Computed values

Compound & Symmetry & System & Theory & Remark & Result \\
\hline
polar Pca2₁ phase of Hf$_{0.25}$Zr$_{0.75}$O$_{2}$ with 6.25 cat.% Mg and compensating vacancies on 3.12% of O sites & - & stress-free, one quasi-random Zr23Hf7Mg2O62 cell & HSE06 & not checked against measurements & computed band gap (counting any defect levels) 5.4 eV \\
protonolysis reaction RuOF$_{4}$(g) + H$_{2}$O$_{2}$(g) → RuO(OOH)F$_{3}$(g) + HF(g) & - & - & ωB97X-D3(BJ) & - & reaction entropy at 298 K and 1 bar -12.3 J/(mol K); zero-point contribution to the reaction enthalpy -4.8 kJ/mol \\
HfOsGe & P-62m, No. 189 & - & TASK & not checked against measurements; the lattice has imaginary phonons at 295 K in one or more functionals & ballistic conductance per area (across the (0001) plane) 0.753 ×10¹⁵ S/m²; ballistic conductance per area (across the (10-10) plane) 0.230 ×10¹⁵ S/m²; ballistic conductance per area (across the (11-20) plane) 0.229 ×10¹⁵ S/m²; ballistic conductance per area (across the (10-11) plane) 0.654 ×10¹⁵ S/m²; ballistic conductance per area (mean over all planes) 0.464 ×10¹⁵ S/m² \\
CoSi$_{2}$ & Fm-3m, No. 225 & boron interstitial, most stable site, B takes a site of Co and pushes that atom out, B next to 8 Si, host Co displaced off the lattice sites, B taken from α-rhombohedral B & r2SCAN & not checked against measurements; the lowest interstitial has a host atom off its site, which may take a high barrier to reach; in the undisturbed crystal it would dissolve less, bind to vacancies much more strongly and perhaps move faster & solution energy (without zero-point energy) 0.78 eV \\
AlP (F-43m) with Sn on 3.12% of the Al sites (7.6×10²⁰ cm⁻³) & - & periodic array of neutral dopants, at the undoped r2SCAN lattice, no spin-orbit coupling & LAK on r²SCAN geometries & not checked against measurements & shift of the valence band edge on doping (aligned at the host's cores) -0.042 eV; spectral weight kept by the valence band edge 99 %; share of the valence band edge on Sn 0.8 %; shift of the conduction band edge on doping (aligned at the host's cores) -0.059 eV; spectral weight kept by the conduction band edge 99 %; share of the conduction band edge on Sn 5.5 % \\
amorphous In-Ga-Zn oxide (In:Ga:Zn = 4:1:1) & - & In atom (bonded to 5 O; 2.27 Å from the defect) at an O vacancy (charge +2; the missing O was bonded to 2 In and 1 Zn; nearest metals Zn at 1.9 Å, In at 1.9 Å, In at 2.3 Å, In at 3.1 Å and In at 3.2 Å) & LAK on r²SCAN geometries & such values missed their lab check, which had only other elements; a learned potential made the glass & quadrupole coupling C_Q of ¹¹⁵In 284 MHz \\
orthorhombic Pca2₁ Hf$_{0.5}$Zr$_{0.5}$O$_{2}$ & - & (101) film at +3% biaxial strain, one quasi-random Hf16Zr16O64 cell, uniform polarization reversal through the tetragonal structure & r²SCAN+rVV10 & not checked against measurements; the tetragonal structure is distorted & spontaneous polarization (half the charge switched along c) 43.0 μC/cm²; spontaneous polarization (normal to the film) 30.1 μC/cm² \\
amorphous In-Ga-Zn-O (In:Ga:Zn = 1:3:2) & - & Zn atom (with a share of the trapped electrons; neighbours O at 1.99, 2.00 and 2.11 Å; nearest metal Ga at 2.37 Å; 1.74 Å from the defect) at an O vacancy holding one H (charge -1; as H on metal; the missing O was bonded to 2 Ga and 1 Zn; nearest metals Ga at 1.6 Å, Zn at 1.7 Å, Ga at 1.9 Å, Ga at 2.9 Å and Zn at 3.4 Å) & r2SCAN & a learned potential made the glass; it may ionize in a larger cell; metals trap two of the electrons, and in HSE06 such forms are almost never as stable as charge +1 & gain of s electrons in the atom's sphere (relative to the same atom without the defect) 0.10 \\
CH$_{2}$NCH adsorbed on η2-CuAl(001) terminated by Al and Cu (axes b < c < a) & - & - & rev-vdW-DF2 & - & shortest bond from adsorbate C to surface Al 2.00 Å; shortest bond from adsorbate N to surface Al 1.98 Å; longest C-H bond length within the adsorbate 1.11 Å; longest C-N bond length within the adsorbate 1.44 Å \\
gaseous ReO2F & - & name: fluorodioxorhenium & G0W0@ωB97X-D3(BJ)//ωB97X-D3(BJ) & not checked against measurements & binding energy of occupied level 13 (counted from the highest, with levels of like energy grouped) 37.7 eV \\
Sb$_{2}$Te$_{3}$ & - & antimony recoil atom, tetradymite structure, bonded to 6 Te, 140-atom cell at 0 K, at r2SCAN+rVV10's lattice, kicked along [-0.49 -0.51 1 -0.26], 24° from pointing at a bonded neighbour, on a line that passes 1.3 Å from the Te atom 2.9 Å ahead, one trajectory after a recoil of 13.1 eV & r²SCAN molecular dynamics & - & potential energy over the perfect crystal's (at 7.67 fs) 0.24 eV; potential energy over the perfect crystal's (at 10.16 fs) 0.43 eV; potential energy over the perfect crystal's (at 15.21 fs) 1.07 eV; potential energy over the perfect crystal's (at 23.13 fs) 2.99 eV; potential energy over the perfect crystal's (at 35.79 fs) 6.00 eV; potential energy over the perfect crystal's (at 52.66 fs) 4.22 eV \\
Si(100)-(2×1) surface made up of H–Si–Si–OH dimers with all OH groups on one side of the row & - & band of the Si-O stretch of OH bonded to Si (3 modes per cell) at the reacting site before the step O-H* + HfCl4 → O-HfCl3* + HCl, 1.2 nm² cell & PBEsol & - & harmonic wavenumber (intensity-weighted mean) 802 cm-1 \\
ordered Hf$_{0.5}$Zr$_{0.5}$O$_{2}$ & P-1, No. 2 & aluminum interstitial, an ordered alloy, in the growth that favours it most, with chemical potentials relative to the elements of -0.49 eV for Al & r²SCAN with HSE06 band edges & a lower state may be missing; not checked against measurements & formation energy with Fermi level at valence band top (charge 0) 4.88 eV; formation energy with Fermi level at valence band top (charge -1) 9.94 eV \\
(100) ScF$_{3}$ at the fivefold site & - & reaction Sc(dmae)3* → Sc vacancy + Sc(dmae)3(g) (dmae = 2-dimethylaminoethoxide) at a top Sc atom (originally bonded to 5 F), 1.62 nm² cell & RPBE//r²SCAN+rVV10 & not checked against measurements; crowded by its periodic images; includes a rearrangement of the surface; the vacancy's form may be peculiar to r2SCAN+rVV10 & desorption energy of the etch product 3.67 eV \\
Mg diffusion along the coincidence interface of Mo(110) with Ti-terminated TiN(111) & - & matched at 14:13 surface cells, rotated by 0.8°, TiN strained by 0.2% and -2.7% & PBEsol & the same calculation in r2SCAN missed its lab check; an idealized interface & segregation energy from its most stable site in bulk Mo (negative if bound) -0.01 eV \\
gaseous WH2F & - & name: fluorodihydridotungsten & binary-encounter-Bethe (BEB) theory on G0W0 levels//ωB97X-D3(BJ) & not checked against measurements & total electron-impact ionization cross section at 70 eV 7.85 Å²; total electron-impact ionization cross section at 100 eV 7.67 Å²; total electron-impact ionization cross section at 200 eV 6.21 Å²; total electron-impact ionization cross section at 500 eV 3.74 Å²; total electron-impact ionization cross section at 1000 eV 2.30 Å² \\
α-Al$_{2}$O$_{3}$(1-102) fluorinated to 8.2 terminal F plus 8.2 bridging F per nm² & - & Hf atom (in Cl3Hf; bonded to 3 Cl, and to 2 F of the surface) of reacted HfCl4 (split into Cl3Hf (on F) and Cl (on Al)), coverage 0.82 per nm² & r²SCAN ΔSCF on r²SCAN+rVV10 geometries & not checked against measurements; the surface is metastable, as it has a lower form; other products may be lower; less sure for a transition metal in a compound & core-level Hf 4f7/2 binding-energy shift (relative to Hf bonded to 4 Cl in gaseous HfCl4) 2.02 eV; initial-state part of the Hf 4f7/2 shift (relative to Hf bonded to 4 Cl in gaseous HfCl4) 2.56 eV; final-state (screening) part of the Hf 4f7/2 shift (relative to Hf bonded to 4 Cl in gaseous HfCl4) -0.54 eV \\
HfO$_{2}$ on Si(001) with an interfacial SiO$_{2}$ layer & - & Hf atom (bonded to 8 O at 2.08 to 2.46 Å; 2.1 Å into the amorphous HfO2 from the SiO2/HfO2 interface nearest the channel's upper face) in a stack & HSE06 & one small model of the interface & intrinsic-atomic-orbital (IAO) charge of Hf (ground state) 1.54 e \\
orthorhombic PbZrO$_{3}$ & - & chromium incorporated on the zirconium sublattice & DD-RSH-CAM & this charge state isn't settled & distance from the Cr atom to its nearest neighbour, O (charge +2) 1.59 Å; displacement of the Cr atom from the lattice site (charge +2) 0.62 Å; distance from the Cr atom to its nearest neighbour, O (charge +1) 1.57 Å; displacement of the Cr atom from the lattice site (charge +1) 0.19 Å; distance from the Cr atom to its nearest neighbour, O (charge 0) 1.73 Å; displacement of the Cr atom from the lattice site (charge 0) 0.21 Å \\
the gas-phase insertion SiF4 + SiHCl → SiHClFSiF3 & - & - & PW6B95-D3(BJ)//ωB97X-D3(BJ) & the same calculation in ωB97M-V missed its lab check on activation energies & activation enthalpy at 298 K (from separated reactants, singlet path) 27.1 kJ/mol \\
clean monoclinic ZrO$_{2}$(-111) surface & - & surface Zr atom (bonded to 5 O, and to I of the adsorbate; 0.8 Å below the adsorbate-free surface's top heavy atom) beside reacted TiI4 (split into I3Ti (on O and Zr) and I (on Zr)), coverage 0.75 per nm² & r²SCAN on r²SCAN+rVV10 geometries & other products may be lower & Bader charge of Zr (ground state) 2.58 e; Bader charge of Zr (with the core hole, counting its charge) 2.61 e \\
complex formed between WF$_{6}$ and GeH$_{3}$ prior to the gas-phase abstraction yielding WF$_{5}$ and GeH$_{3}$F & - & doublet & ωB97X-D3(BJ) & - & W-F distance (bond that the reaction breaks) 1.84 Å; W-F Mayer bond order (bond that the reaction breaks) 1.07; Ge-F distance (bond that the reaction forms) 3.42 Å; Ge-F Mayer bond order (bond that the reaction forms) 0.00 \\
amorphous In-Ga-Zn oxide (In:Ga:Zn = 2:1:2) & - & O atom (bonded to 2 In and 2 Zn; 2.80 Å from the defect) at an O vacancy with one H 3.5 Å away (charge -1; as H on metal; the missing O was bonded to 2 In and 1 Zn; the metals nearest to the vacant site are In at 1.6 Å, Zn at 1.7 Å, Zn at 1.8 Å, In at 3.6 Å and Zn at 4.0 Å) & r2SCAN & not checked against measurements; a learned potential made the glass; metals trap two of the electrons, and in HSE06 such forms are almost never as stable as charge +1; without the cell's charged background, about 0.2 eV higher per unit of positive charge; with the core hole its sign may differ & initial-state O 1s binding-energy shift (relative to its element's mean in the defect-free film) -0.10 eV; initial-state O 1s binding-energy shift (relative to the same atom without the defect) 0.06 eV \\
wurtzite AlN & - & zirconium incorporated on the aluminum sublattice, charge 0, spin 1/2, about Cs symmetry & HSE06 & - & net spin on all the Al atoms 0.17 electrons; net spin on all the N atoms 0.22 electrons; net spin on all the Zr atoms 0.61 electrons \\
HfN & Fm-3m & dissolved Sc, rich limits set by the pure elements or spontaneous vacancies, ignoring other compounds & optB86b-vdW on r²SCAN geometries & the same calculation in r2SCAN missed its lab check & equilibrium activation energy of diffusion by Hf vacancies, from its most stable site (Hf-rich) 6.36 eV; equilibrium activation energy of diffusion by Hf vacancies, from its most stable site (N-rich) 4.70 eV \\
amorphous In-Ga oxide (In:Ga = 3:1) & - & O atom (of a hydroxyl; neighbours In at 2.25 Å (which has 6 O), In at 2.25 Å (6 O), In at 2.63 Å (6 O); H at 0.972 Å; 0.97 Å from the defect) at interstitial H (charge +1; as a hydroxyl; nearest metals Ga at 2.5 Å, In at 2.5 Å, In at 2.6 Å, In at 2.6 Å and In at 3.1 Å), 1 eV broadening, energy scale calibrated to ZnO's measured peak & r²SCAN with a full core hole & not checked against measurements; a learned potential made the glass & peak cross-section of the O K-edge absorption (1st of 2 peaks) 1.60 Mb; peak cross-section of the O K-edge absorption (2nd of 2 peaks) 1.07 Mb \\
HfO$_{2}$ film on the Si(001) substrate & - & O atom (bonded to 3 Hf at 1.96 to 2.20 Å; 4.5 Å from the defect's centre; 2.2 Å into the amorphous HfO2 from the interface) at an O vacancy (charge 0; 2.7 Å into the amorphous HfO2 from the interface) in a stack & HSE06 ΔSCF & atoms' shifts narrowly missed their lab check; one small model of the interface & core-level O 1s binding-energy shift (relative to the mean line inside the amorphous HfO2 without the defect) -0.26 eV \\
lone Bi ad-atom directly on GaN(10-10), with no layer in between & - & - & r²SCAN+rVV10 & this method missed its lab check on metal adatoms & adsorption energy from the free atom (negative if bound) -2.099 eV \\
amorphous In-Zn mixed oxide with a molar In-to-Zn ratio of 2:1 & - & O atom (bonded to 4 In at 2.14 to 2.22 Å), defect-free, quenched sample 4 & r²SCAN with semicore states & such values missed their lab check; a learned potential made the glass & quadrupole coupling C_Q of ¹⁷O -1.46 MHz \\
wet-etch step in which H$_{3}$PO$_{4}$ in water breaks the Si-O bond of the SiO$_{2}$ cluster model SiF$_{3}$-OSiH$_{3}$ & - & 1 further explicit water, etchant at 1 mol/L, associative path & ωB97M-V/C-PCM//B3LYP-D4 & this method missed its lab check & Gibbs energy barrier at 25 °C (largest rise from the reactants or any minimum reached first) 54.9 kJ/mol; log10 of the Eyring rate per bond in s⁻¹ (25 °C, 1 mol/L of etchant) 3.2 \\
β-ZrF$_{4}$(100) slab with one ZrF$_{4}$ unit added & - & reaction Zr(CH3CN)2* + 4 F* → ZrF4(CH3CN)2(g) at the added Zr atom (originally bonded to 6 F), 1.54 nm² cell & ωB97M-V//r²SCAN+rVV10 & not checked against measurements & desorption energy of the etch product 3.49 eV \\
bare TiN(100) & - & ordered monolayer of the carboxylic acid C7HF5O2 (R-COOH → RCOO* + ½ H2, R = pentafluorophenyl), 2.8 molecules per nm², 1 per cell & optB88-vdW on rev-vdW-DF2 geometries & not checked against measurements; noisy by about 0.05 eV & work function of the uncoated surface 3.20 eV \\